{"compound": "α-cristobalite SiO2(101) surface with a single-silanol density of 4.9 nm⁻²", "system": "reaction Ga-O-H* + Hf(NMe2)4 → Ga-O-Hf(NMe2)3* + HNMe2 (next cycle's ligand exchange; following O-H* + GaMe3 → O-GaMe2* + CH4 and then O-GaMe2* + H2O → O-GaMe(OH)* + CH4 and then O-GaMe(OH)* + H2O → O-Ga(OH)2* + CH4; the grafted Ga is bonded to one O and one OH of the surface), cell cross-section 1.63 nm² parallel to the surface", "method": "r2SCAN+rVV10", "remark": "other bonds change too", "d(H–N) at the TS (bond formed) [angstrom]": 1.52, "d(Hf–O) at the TS (bond formed) [angstrom]": 2.14, "d(O–H) at the TS (bond cleaved) [angstrom]": 1.08, "d(Hf–N) at the TS (bond cleaved) [angstrom]": 2.19, "lower bound on ν‡ (imaginary mode, absolute value) [cm^-1]": 441}
{"compound": "bare TiN(100) surface", "system": "reaction Ru(tmm)(CO)3 → C7H5O3Ru* + H* (by C-H scission, with the H going to the surface's N; Ru(tmm)(CO)3 = tricarbonyl(trimethylenemethane)ruthenium), cell footprint 1.16 nm²", "method": "r2SCAN+rVV10", "dTS(H–N) of the bond formed in the reaction [angstrom]": 1.27, "dTS(C–H) of the bond cleaved in the reaction [angstrom]": 1.54, "lower limit on the imaginary-mode wavenumber at the TS [cm^-1]": 1304}
{"compound": "amorphous Si3N4 with 4.3 NH2 and 4.3 NH per nm²", "system": "reaction N-H* + SiMe2(tBu)(NMe2) → N-SiMe2(tBu)* + HNMe2 (SiMe2(tBu)(NMe2) = (tert-butyl)(dimethylamino)dimethylsilane), 1.16 nm² cell", "method": "r2SCAN+rVV10", "remark": "one patch of a glass that a learned potential made; the slab has a lower form", "dTS(H–N) of the bond formed in the reaction [angstrom]": 1.08, "dTS(Si–N) of the bond formed in the reaction [angstrom]": 2.31, "dTS(N–H) of the bond cleaved in the reaction [angstrom]": 1.63, "dTS(Si–N) of the bond cleaved in the reaction [angstrom]": 1.92, "lower limit on the imaginary-mode wavenumber at the TS [cm^-1]": 141, "ZPE(TS) − ZPE(separated reactants) [eV]": 0.07}
{"compound": "amorphous InGaZnO4 with an areal OH density of 6.9 groups/nm²", "system": "reaction O-H* + Ta(NtBu)(NEt2)3 → O-Ta(NtBu)(NEt2)2* + HNEt2 (first ligand exchange), cell cross-section 1.16 nm² parallel to the surface", "method": "r2SCAN+rVV10", "remark": "crowded by its periodic images; one patch of a glass that a learned potential made", "d(H–N) at the TS (bond formed) [angstrom]": 1.43, "d(Ta–O) at the TS (bond formed) [angstrom]": 2.27, "d(O–H) at the TS (bond cleaved) [angstrom]": 1.11, "d(Ta–N) at the TS (bond cleaved) [angstrom]": 2.22, "lower bound on ν‡ (imaginary mode, absolute value) [cm^-1]": 135}
{"compound": "(2×2) N-adatom reconstruction of InN(0001) (otherwise H-covered)", "system": "reaction NH2* + H* → NH3(g) (recombinative desorption) at an adatom and the nearest rest atom (N-H and In-NH2), cell cross-section 1.30 nm² parallel to the surface", "method": "r2SCAN+rVV10", "d(H–N) at the TS (bond formed) [angstrom]": 1.28, "d(N–H) at the TS (bond cleaved) [angstrom]": 1.43, "d(In–N) at the TS (bond cleaved) [angstrom]": 2.32, "lower bound on ν‡ (imaginary mode, absolute value) [cm^-1]": 1315}
{"compound": "GaN(10-10) surface with every top-layer Ga capped by one NH2 and every top-layer N capped by one H", "system": "reaction N-H* + Hf(NMe2)4 → N-Hf(NMe2)3* + HNMe2 (first ligand exchange), cell cross-section 0.99 nm² parallel to the surface", "method": "r2SCAN+rVV10", "d(H–N) at the TS (bond formed) [angstrom]": 1.34, "d(Hf–N) at the TS (bond formed) [angstrom]": 2.40, "d(N–H) at the TS (bond cleaved) [angstrom]": 1.27, "d(Hf–N) at the TS (bond cleaved) [angstrom]": 2.34, "lower bound on ν‡ (imaginary mode, absolute value) [cm^-1]": 1073}
{"compound": "Si(100)-(2×1):H, one H per surface dimer atom", "system": "reaction Si-H* + Zr(NMe2)4 → Si-Zr(NMe2)3* + HNMe2 (ligand exchange on a hydrogen-ended surface), cell cross-section 1.18 nm² parallel to the surface", "method": "r2SCAN+rVV10", "d(H–N) at the TS (bond formed) [angstrom]": 1.33, "d(Zr–Si) at the TS (bond formed) [angstrom]": 4.46, "d(Si–H) at the TS (bond cleaved) [angstrom]": 1.81, "d(Zr–N) at the TS (bond cleaved) [angstrom]": 2.18, "lower bound on ν‡ (imaginary mode, absolute value) [cm^-1]": 928}
{"compound": "AlN(10-10) surface with every top-layer Al capped by one OH and every top-layer N capped by one H", "system": "reaction O-H* + SiMe3(NMe2) → O-SiMe3* + HNMe2 (first ligand exchange), cell cross-section 0.93 nm² parallel to the surface", "method": "r2SCAN+rVV10", "d(H–N) at the TS (bond formed) [angstrom]": 1.05, "d(Si–O) at the TS (bond formed) [angstrom]": 2.42, "d(O–H) at the TS (bond cleaved) [angstrom]": 1.77, "d(Si–N) at the TS (bond cleaved) [angstrom]": 1.87, "lower bound on ν‡ (imaginary mode, absolute value) [cm^-1]": 128}